At the DFT-r2SCAN level, cubic NbMn<sub>4</sub>Fe intermetallic (space group F-43m, cubic) shows a mean Bader basin volume (Nb) of 15.0 Å³, a mean Bader basin volume (Mn) of 12.7 Å³ and a mean Bader basin volume (Fe) of 13.6 Å³.